{"formula": "Li24Nb7MoO32", "sg": "Cm", "xc": "r2SCAN meta-GGA", "V/N [Å3/atom]": 9}
{"formula": "NaIn7Te4Se16", "sg": "I-4", "xc": "r2SCAN+rVV10", "mass per unit volume [g/cm3]": 5.45, "energy relative to competing phases [meV per atom]": 59, "crystal binding energy relative to isolated atoms [eV/atom]": 3.06, "density of states at the Fermi level [per eV per atom]": 0.26}
{"formula": "Fe7Ni2", "sg": "P-3m1", "case": "(01-13)-oriented surface", "xc": "r2SCAN meta-GGA", "remark": "on (01−13)", "r2SCAN E_act for surface dissociation of H2 (gas-phase initial state) [eV]": 0}
{"formula": "Ba2MgAsP", "sg": "Cmc2_1", "xc": "r2SCAN meta-GGA", "mass per unit volume [g/cm3]": 4.26, "energy relative to competing phases [meV per atom]": 10, "crystal binding energy relative to isolated atoms [eV/atom]": 3.64}
{"formula": "Ti3Hg3O", "sg": "Fd-3m", "xc": "r2SCAN+rVV10", "V/N [Å3/atom]": 17}
{"formula": "Mg2Ir5SiB2", "sg": "P4/mbm", "xc": "r2SCAN meta-GGA", "mass per unit volume [g/cm3]": 13.97, "energy relative to competing phases [meV per atom]": -87, "crystal binding energy relative to isolated atoms [eV/atom]": 6.24, "density of states at the Fermi level [per eV per atom]": 0.12}
{"formula": "half-Heusler yttrium platinum antimonide", "case": "(1 0 0)-oriented surface", "xc": "r2SCAN+rVV10", "γ_surf [J m-2]": 1.4}
{"formula": "Ba2CoO4", "sg": "Pnma", "case": "(1 0 1)-oriented surface", "xc": "r2SCAN meta-GGA", "γ_surf [J m-2]": 0.7}